Computed values

Within LAK, the V_La⁰ defect in LaSi2TaO8 (I-4m2) (48-atom supercell, elemental reference states) (remark: doubtful: it includes the strain energy of another functional's geometry) is found to have a defect formation energy of 15.17 eV.
Within DFT (LDA), the Nb_Ta⁰ defect in NbTaS2F4 (P4/mmm) (32-atom supercell, elemental reference states) (remark: doubtful: it includes the strain energy of another functional's geometry) is found to have a defect formation energy of -0.16 eV.